Simulation summary

## As vacancy near the HfO2/Ga-terminated GaAs(001) interface, GaAs side of interface 1 (upper cation-terminated (001) face, against HfO2), 7.6 Å deep, coordinated by 4 Ga
HISS results
remark: one site in one model; includes a wider rearrangement of the stack; the same calculation in HSE06 missed its lab check
effective correlation energy U (charge -1): 0.78 eV

## Si vacancy near the interface of HfO2/SiO2 on (001)-oriented Si, at a depth of 4.4 Å in the Si from interface 1, between its upper (001) surface and SiO2, site bound to 4 Si
TASK results
remark: one site in one model; a nearby site is lower; a lower state of another sort isn't counted; a broken-symmetry spin state; the same calculation in HSE06 missed its lab check
effective correlation energy U (charge 0): 0.59 eV

## self-trapped holes (a peroxide at charge +2) in amorphous In-Ga oxide (In:Ga = 1:5), mean value for sites at the upper edge of the valence band
HSE06 (relaxed in HSE06) results
remark: a learned potential made the glass; not checked against measurements, and a related check on crystals missed
effective correlation energy U: -0.45 eV

## near-interface V_Ge at SiO2/relaxed Si0.25Ge0.75(001), 4.7 Å deep in Si0.25Ge0.75 from interface 2, site coordinated by 3 Ge and 1 Si
r²SCAN results
remark: one site in one model; a nearby site is lower; a lower state of another sort isn't counted; includes a wider rearrangement of the stack; the carrier is trapped on other atoms nearby; not converged with the cell's size; the same calculation in HSE06 missed its lab check
effective correlation energy U (charge 0): 0.43 eV

## O interstitial defect in the vicinity of the orthorhombic HfO2(100)/a-SiO2 interface, 5.6 Å into the orthorhombic HfO2 from interface 2, bonded to 3 Hf + 1 O at charge 0, bonded to 3 Hf at charge -2
r²SCAN results
remark: one site in one model; the same calculation in HSE06 missed its lab check
effective correlation energy U (charge -1): -0.71 eV

## a Ge vacancy near the interface of SiO2 on Si0.5Ge0.5(001) strained to Si, 6.4 Å into the Si0.5Ge0.5 from interface 1, at a site bonded to 2 Ge + 2 Si
TASK results
remark: one site in one model; a nearby site is lower; a lower state of another sort isn't counted; the same calculation in HSE06 missed its lab check
effective correlation energy U (charge 0): 0.62 eV
effective correlation energy U (charge -1): 0.34 eV
effective correlation energy U (charge -2): 0.54 eV

## V_O near the interface of amorphous Al2O3 deposited on monolayer WSe2, interface 2, depth 3.8 Å into a-Al2O3, 3 aluminum neighbors
TASK results
remark: one site in one model; a nearby site is lower; a lower state of another sort isn't counted; not converged with the cell's size; a lower structure may be missing; the same calculation in HSE06 missed its lab check
effective correlation energy U (charge +1): -0.97 eV

## near-interfacial V_O in an amorphous La2O3/HfO2 bilayer, both layers amorphous, interface 1, depth 2.3 Å into a-La2O3, 4 lanthanum neighbors
r²SCAN results
remark: one site in one model; a lower electronic state wasn't relaxed; includes a wider rearrangement of the stack; the same calculation in HSE06 missed its lab check
effective correlation energy U (charge 0): 0.31 eV

## oxygen interstitial (O_i) in low-density amorphous InGaZnO4, density 5.53 g/cc, at a site where it rests at charge 0 as a peroxide ion, with O bonded to Zn at 2.00 Å, In at 2.16 Å, and O bonded to Zn at 2.06 Å, Zn at 2.11 Å, In at 2.28 Å
HISS results
remark: a learned potential made the glass; not checked against measurements, and a related check on crystals missed; a single hole may be bound too weakly; one site in one model; includes a lasting rearrangement of the glass
effective correlation energy U: -0.98 eV

## interstitial Ge defect in the near-interface region of a HfO2/SiO2/Si0.75Ge0.25(001) stack with the Si0.75Ge0.25 strained to match Si, 0.3 Å into the Si0.75Ge0.25 from interface 4, the lower (001) face of Si0.75Ge0.25 against SiO2, bonded to 3 Ge + 2 Si at charge +2, bonded to 1 Ge + 1 H + 1 Si at charge -1
TASK results
remark: one site in one model; the defect moves or rebonds away from this site; the same calculation in HSE06 missed its lab check
effective correlation energy U (charge +1): -0.61 eV
effective correlation energy U (charge 0): 2.38 eV

## near-interface Ga vacancy in a pseudomorphic Al0.25Ga0.75N/GaN(0001) heterostructure, 1.6 Å deep in GaN from interface 2, the N-polar (000-1) face of GaN in contact with Al0.25Ga0.75N, 4-fold N coordinated
TASK results
remark: one site in one model; the same calculation in HSE06 missed its lab check
effective correlation energy U (charge -1): 0.46 eV
effective correlation energy U (charge -2): 0.44 eV

## C interstitial near the interface of SiO2 on both c-plane faces of 4H-SiC (model no. 3), position 0.6 Å inside a-SiO2 from interface 2, SiO2 on the (000-1) C face of 4H-SiC, charge state +2: 1 C + 1 O, charge state -2: 1 C + 1 H + 1 O + 1 Si
HSE06 results
remark: one site in one model; includes a wider rearrangement of the stack; this method missed its lab check
effective correlation energy U (charge +1): -0.65 eV

## Ge vacancy near the SiO2/Si0.75Ge0.25(001) interface (Si0.75Ge0.25 strained to Si), 4.7 Å deep in Si0.75Ge0.25 from interface 2, site coordinated by 1 Ge and 3 Si
TASK results
remark: one site in one model; a nearby site is lower; a lower state of another sort isn't counted; the defect moves or rebonds away from this site; not converged with the cell's size; the same calculation in HSE06 missed its lab check
effective correlation energy U (charge 0): 0.27 eV
effective correlation energy U (charge -1): 0.66 eV

## interstitial hydrogen near the interfaces of Si3N4 with the two polar faces of GaN, in GaN, 3.7 Å from the Ga-face GaN(0001)/Si3N4 interface (no. 1), bonded to 1 N for q = +1 and 2 Ga for q = -1
TASK results
remark: one site in one model; the H stays a proton, with its electrons on the stack's own atoms; its depth differs with its charge; the same calculation in HSE06 missed its lab check
effective correlation energy U (charge 0): -1.15 eV

## a P vacancy near the interface of pseudomorphic In0.5Ga0.5P on GaAs(001), 0.7 Å into the In0.5Ga0.5P from interface 1, at a site bonded to 3 Ga + 1 In
r²SCAN results
remark: one site in one model; includes a wider rearrangement of the stack; not converged with the cell's size; the same calculation in HSE06 missed its lab check
effective correlation energy U (charge -2): 0.02 eV

## N on O's site near the interface of amorphous HfO2 on amorphous InGaZn4O7, 0.8 Å into the amorphous InGaZn4O7 from interface 2, at a site bonded to 1 Hf + 1 In + 2 Zn
r²SCAN results
remark: one site in one model; includes a wider rearrangement of the stack; not converged with the cell's size; the same calculation in HSE06 missed its lab check
effective correlation energy U (charge +4): 0.88 eV
effective correlation energy U (charge +3): -0.31 eV
effective correlation energy U (charge +2): 0.34 eV
effective correlation energy U (charge +1): -0.20 eV

## interstitial In near the interface of amorphous Al2O3 on amorphous InGaZn4O7, 1.6 Å into the amorphous InGaZn4O7 from interface 2, bonded to 5 O at charge +3, bonded to 4 O + 1 Zn at charge +1
HSE06 results
remark: one site in one model; includes a wider rearrangement of the stack; the defect moves or rebonds away from this site; not converged with the cell's size; its depth differs with its charge; this method missed its lab check
effective correlation energy U (charge +2): -0.65 eV

## Cu on In's site near the interface of amorphous HfO2 on amorphous In3GaZn2O8, 0.6 Å into the amorphous In3GaZn2O8 from interface 2, at a site bonded to 6 O
r²SCAN results
remark: one site in one model; a lower electronic state wasn't relaxed; not converged with the cell's size
effective correlation energy U (charge -1): 1.51 eV

## interstitial O near the a-ZrO2/a-Al2O3 interface, layer: amorphous Al2O3, distance from interface 1: 5.5 Å, bonded atoms: 2 Al + 1 O (charge 0), 4 Al (charge -2)
TASK results
remark: one site in one model; includes a wider rearrangement of the stack; not converged with the cell's size; the same calculation in HSE06 missed its lab check
effective correlation energy U (charge -1): 0.61 eV

## interstitial O near the a-HfO2/a-Al2O3 interface, layer: amorphous HfO2, distance from interface 1: 3.1 Å, bonded atoms: 2 Hf + 1 O (charge +2), 3 Hf (charge -2)
HSE06 results
remark: one site in one model; includes a wider rearrangement of the stack; the defect moves or rebonds away from this site; not converged with the cell's size; this method missed its lab check
effective correlation energy U (charge +1): -0.40 eV
effective correlation energy U (charge 0): 1.33 eV
effective correlation energy U (charge -1): -0.76 eV

## H_i close to the Si(001)–Al2O3 boundary, 0.5 Å into the amorphous Al2O3 from interface 1, the upper (001) face of Si against Al2O3, bonded to 1 O at charge +1, bonded to 1 Al at charge -1
TASK results
remark: one site in one model; its rebonding leaves an atom further out short of a bond; its depth differs with its charge; the same calculation in HSE06 missed its lab check
effective correlation energy U (charge 0): 0.39 eV

## N_O defect near the interface between amorphous Al2O3 and the amorphous InGaZnO4 beneath it, layer: amorphous InGaZnO4, distance from interface 2: 6.6 Å, bonded atoms: 2 Ga + 1 In + 1 Zn
r²SCAN results
remark: one site in one model; includes a wider rearrangement of the stack; not converged with the cell's size; an unsure charge correction; the same calculation in HSE06 missed its lab check
effective correlation energy U (charge +4): 0.63 eV

## germanium vacancy close to the Ge(001)/Al2O3 interface, at a depth of 3.3 Å in the Ge from interface 1, between its upper (001) surface and Al2O3, site bound to 4 Ge
HISS results
remark: one site in one model; not converged with the cell's size; the same calculation in HSE06 missed its lab check
effective correlation energy U (charge -3): 0.34 eV

## O vacancy near the Al2O3/Ga-terminated GaAs(001) interface, 0.1 Å into the amorphous Al2O3 from interface 2, the lower cation-terminated (001) face of GaAs against Al2O3, at a site bonded to 1 Al + 2 Ga
HSE06 results
remark: one site in one model; a lower structure may be missing; this method missed its lab check
effective correlation energy U (charge +1): -0.97 eV

## a Si vacancy near the interface of HfO2 on Si(001), 1.6 Å into the Si from interface 2, the lower (001) face of Si against HfO2, at a site bonded to 4 Si
TASK results
remark: one site in one model; a nearby site is lower; a lower state of another sort isn't counted; the defect moves or rebonds away from this site; includes a wider rearrangement of the stack; not converged with the cell's size; a charge may be bound only by the small cell; the same calculation in HSE06 missed its lab check
effective correlation energy U (charge 0): -0.95 eV

## vacancy on the Ga site near the interface of SiO2 on both polar surfaces of GaN, depth 5.9 Å in GaN, interface 1 = Ga-polar (0001) GaN meeting SiO2, 4 N nearest neighbours
HISS results
remark: one site in one model; the defect moves or rebonds away from this site; not converged with the cell's size; an unsure charge correction; a broken-symmetry spin state; the same calculation in HSE06 missed its lab check
effective correlation energy U (charge +2): -1.13 eV

## In on Si's site near the interface of amorphous SiO2 on amorphous InGaZnO4 (model 2), interface 1, depth 5.7 Å into a-SiO2, 4 oxygen neighbors
HSE06 results
remark: one site in one model; involves a charge at which the stack's own anions bond to each other; this method missed its lab check
effective correlation energy U (charge 0): 0.34 eV

## near-interface V_As in a pseudomorphic In0.5Ga0.5As/InP(001) heterostructure, 3.7 Å deep in In0.5Ga0.5As from interface 1, site coordinated by 2 Ga and 2 In
TASK results
remark: one site in one model; the defect moves or rebonds away from this site; not converged with the cell's size; the same calculation in HSE06 missed its lab check
effective correlation energy U (charge -2): -0.23 eV

## interstitial H near the interface of amorphous SiO2 on monolayer MoS2, 0.4 Å into the monolayer MoS2 from interface 2, bonded to 1 O at charge +1, bonded to 1 S at charge -1
HSE06+D3(BJ) results
remark: one site in one model; this method missed its lab check
effective correlation energy U (charge 0): -0.18 eV

## interstitial O near the a-HfO2/a-InGaZnO4 interface, 1.1 Å into the amorphous HfO2 from interface 2, bonded to 1 Hf + 1 O + 1 Zn at charge +2, bonded to 3 Hf at charge -2
r²SCAN results
remark: one site in one model; the same calculation in HSE06 missed its lab check
effective correlation energy U (charge -1): -0.76 eV

## oxygen vacancy near the SiO2/Si(111) interface, interface 1, depth 0.6 Å into a-SiO2, 2 silicon neighbors
TASK results
remark: one site in one model; the same calculation in HSE06 missed its lab check
effective correlation energy U (charge +1): -0.69 eV

## a Ga vacancy near the interface of Al2SiO5 on GaN(0001), 3.5 Å into the GaN from interface 1, the Ga face, (0001), of GaN against Al2SiO5, at a site bonded to 4 N
TASK results
remark: one site in one model; the defect moves or rebonds away from this site; includes a wider rearrangement of the stack; not converged with the cell's size; the same calculation in HSE06 missed its lab check
effective correlation energy U (charge +2): 0.90 eV
effective correlation energy U (charge +1): -0.29 eV